Computed values

Compound, Space group, Theory, Result
CuAu4Ge, "C2/m, #12", r2SCAN, Cu–Au nearest-neighbor distance 2.67 Å; Au–Ge nearest-neighbor distance 2.70 Å
VCoRhIr, "Pmmm, #47", r2SCAN, elastic shear modulus 150 GPa; E-modulus 377 GPa; ν 0.26; density 13.1 g/cc; bulk modulus (K) 260 GPa; universal anisotropy 0.64
InAl11O17, "P6_3/mmc, #194", r2SCAN, O 2p orbital occupancy per atom 5.2; mean energy of the filled oxygen 2p states measured from the valence band edge -4.08 eV
Gd2CCl, "R-3m, #166", r2SCAN, interband part of Im ε(ω) at a photon energy of 3 eV 6.6; interband part of Im ε(ω) at a photon energy of 5 eV 5.6
Hf5In2C3, R-3m, r2SCAN, interband part of Im ε(ω) at a photon energy of 0.5 eV 32; interband part of Im ε(ω) at a photon energy of 0.75 eV 26; interband part of Im ε(ω) at a photon energy of 1 eV 21; interband part of Im ε(ω) at a photon energy of 1.25 eV 18; interband part of Im ε(ω) at a photon energy of 1.5 eV 17; interband part of Im ε(ω) at a photon energy of 2 eV 18
Sr3Mg3Ag2, "Pnma, #62", r2SCAN, DOS at the Fermi level 0.68 per eV per atom
CaLa2YAs4, "P2/m, #10", r2SCAN+rVV10, lightness in the CIE L*a*b* color space 59; a* coordinate in CIELAB color space 0.00; CIELAB b* 1; CIELAB chroma C* 1
MgAuZn2, "Pmmn, #59", r2SCAN, mean Mg Bader volume 5.6 Å³; mean Au Bader volume 25.6 Å³; mean Zn Bader volume 15.9 Å³
NdNiAl4, "Cmcm, #63", r2SCAN, ρλ figure of merit along the worst transport axis 30.0 ×10⁻¹⁶ Ω m²
Cs3K2AuAs2, "R-3m, #166", HSE06, calculated electronic band gap 1.72 eV
Ti6Pt5Cu, "C2/m, #12", r2SCAN, mean Ti Bader volume 10.0 Å³; mean Pt Bader volume 21.4 Å³; mean Cu Bader volume 14.9 Å³
BaYPt2P2, "P-3m1, #164", r2SCAN, Pt–P nearest-neighbor distance 2.40 Å; Y–Pt nearest-neighbor distance 3.05 Å; Ba–P nearest-neighbor distance 3.39 Å